GGA-PBEsol gives orthorhombic perovskite lanthanum yttrium oxide (at 9 GPa) (remark: without LO-TO splitting) a highest phonon wavenumber at q = 0 (without LO–TO splitting) of 648 1/cm.

GGA-PBEsol predicts that Li₃SbTe₄ (I4̄2m) (remark: without LO-TO splitting) has a highest phonon wavenumber at q = 0 (without LO–TO splitting) of 365 1/cm.

HSE12s predicts that Au₂BaZn₂ (I4/mmm) (remark: without LO-TO splitting) has a highest phonon wavenumber at q = 0 (without LO–TO splitting) of 136 1/cm.

HISS gives KGaO₂ (potassium metagallate) (Pna2₁) (on the lattice of KAlO2) (remark: without LO-TO splitting) a highest phonon wavenumber at q = 0 (without LO–TO splitting) of 871 1/cm.

r²SCAN gives Ra2LuBiO6 (Fm-3m) (remark: without LO-TO splitting) a highest phonon wavenumber at q = 0 (without LO–TO splitting) of 669 1/cm.

HSE06 predicts that Al₂MoNi (P4/mmm) (remark: doubtful: differences from other cells or methods may come from unequal k-meshes, smearings or other settings; without LO-TO splitting) has a highest phonon wavenumber at q = 0 (without LO–TO splitting) of 401 1/cm.

PET-OMAD-S (machine-learned potential) gives Hg₃SeTe₂ (I4̄m2) (remark: without LO-TO splitting) a highest phonon wavenumber at q = 0 (without LO–TO splitting) of 146 1/cm.

GGA-PBEsol predicts that AgPSn (R3m) (remark: without LO-TO splitting) has a highest phonon wavenumber at q = 0 (without LO–TO splitting) of 388 1/cm.